First-principles data

## Bi3SbS6, ultrathin sheet
PBE results
calculated largest energy gap near the Fermi level: 1.131 eV
calculated ε(lowest unoccupied) − ε(highest occupied): 1.131 eV

## Mg2Zn2S3Se in No. 156, neutral antisite selenium on the sulfur sublattice (next to 3 Mg and 1 Zn), 32-atom simulation cell
PBEsol results
calculated largest energy gap near the Fermi level: 1.908 eV
calculated ε(lowest unoccupied) − ε(highest occupied): 1.908 eV

## ordered AlP0.5As0.5 in No. 160, neutral antisite arsenic on the aluminum sublattice (next to 1 As and 3 P), 28-atom simulation cell
HSE06@PBE results
remark: doubtful
calculated largest energy gap near the Fermi level: 0.922 eV

## ordered Sn0.5Ge0.5C in No. 156, antimony incorporated on the germanium sublattice (site 1 of 2), x_Sb = 25%
r2SCAN+rVV10 results
calculated largest energy gap near the Fermi level: 0.841 eV
calculated ε(lowest unoccupied) − ε(highest occupied): 0.000 eV